Simulation summary

Formula  System  Theory  Remark  Result
clean (100) surface of TiN  hydridodimethylaluminium adsorbed on a full inhibitor layer of aniline (bound by aniline → C6H6N* + ½ H2; 4.5 per nm²), A = 1.78 nm² per cell  r2SCAN+rVV10  -  shortest distance from the molecule's Al to an inhibitor's C 2.48 Å; height of the precursor's Al above the undisturbed layer's top heavy atom 2.0 Å; net Bader charge of the adsorbed molecule -0.01 e
pristine W(110)  reaction AlMe2(OiPr) → AlMe(OiPr)* + Me* (AlMe2(OiPr) = isopropoxodimethylaluminium) at a full inhibitor layer of butanethiol (bound by BuSH → C4H9S* + ½ H2; 6.1 per nm²), less one molecule per cell,, A = 1.48 nm² per cell  r2SCAN+rVV10  not checked against measurements; the inhibitors move aside, over an unknown barrier; the reference layer relaxed to a lower form  reaction energy (from the separated reactants to the adsorbed products) -1.01 eV
a-SiO2 (4.1 OH/nm²) bearing O-Co(C5H5)* formed by O-H* + Cp2Co → O-Co(C5H5)* + CpH  reaction Co(C5H5)* + H2 → CoH* + CpH, A = 1.45 nm² per cell  rev-vdW-DF2//r2SCAN+rVV10  not checked against measurements; a spin crossing wasn't calculated; one patch of a glass that a learned potential made; the precursor's own reaction is doubtful; the slab has a lower form  activation barrier (from the adsorbed state) 0.71 eV; transition-state energy (relative to the separated reactants) -0.17 eV
bare Cu(111)  (cyclopentadienyl)trimethoxohafnium adsorbed on a full inhibitor layer of acetylacetone (enol) (bound by Hacac → C5H7O2* + ½ H2; 2.7 per nm²), less one molecule per cell,, 1.48 nm² cell  r2SCAN+rVV10  not checked against measurements; the inhibitors move aside, over an unknown barrier  molecular adsorption energy (negative if bound) -0.93 eV
chlorinated monoclinic HfO2(-111), with 2.3 terminal Cl and 6.9 bridging Cl per nm²  RuO4 adsorbed, 1.31 nm² cell  transition-state theory on ωB97M-V//r2SCAN+rVV10  not checked against measurements; includes the strain of a crowded layer  Arrhenius activation energy of molecular desorption (250 °C) 0.27 eV; log10 of the rate constant of molecular desorption in s⁻¹ (150 °C) 11.8; log10 of the rate constant of molecular desorption in s⁻¹ (250 °C) 12.4; log10 of the rate constant of molecular desorption in s⁻¹ (350 °C) 12.8; log10 of the rate constant of molecular desorption in s⁻¹ (450 °C) 13.1
pristine Ru(0001)  reaction [C8H17O3P]H* + Hf(NMe2)4 → [C8H17O3P]Hf(NMe2)3* + HNMe2 (Hf(NMe2)4 = tetrakis(dimethylamido)hafnium) at a full inhibitor layer of octylphosphonic acid (bound by OctPO3H2 → PC8H18O3* + ½ H2; 5.7 per nm²), less one molecule per cell,, A = 1.57 nm² per cell  r2SCAN+rVV10  not checked against measurements; a lower path may exist; from a constrained structure, not a true saddle; the reference layer relaxed to a lower form  transition-state energy (relative to the separated reactants) 4.89 eV; activation barrier (from the adsorbed state) 5.63 eV
bare Co(0001)  reaction CoCp(CO)2 → Co(CO)2* + C5H5* (CoCp(CO)2 = dicarbonyl(cyclopentadienyl)cobalt) at a full inhibitor layer of aniline (bound by aniline → C6H6N* + ½ H2; 2.0 per nm²), less one molecule per cell,, 1.47 nm² cell, gas at 10 Pa  transition-state theory on rev-vdW-DF2//r2SCAN+rVV10  not checked against measurements; from a constrained structure, not a true saddle; other bonds change too; with estimated vibrations  log10 of the rate constant of the reaction from the adsorbed state in s⁻¹ (250 °C) -0.2